Calculated properties

We ran PET-OMATPES scaled to r²SCAN+U, in a cluster expansion on structures that the potential relaxed and DFT didn't on NiCrO(PO4) in C2/c (pair: Cr Ni) and found that its order–disorder temperature TOD from a cluster expansion fitted to ML-potential energies and scaled to DFT is 717 K, its complete disordering temperature (MLIP-based cluster expansion, scaled to DFT) is 816 K, its degree of antisite disorder at T = 1000 K from an ML-potential cluster expansion rescaled to DFT is 50 % and its E_ord (MLIP-CE, scaled to DFT) is 22 meV per atom.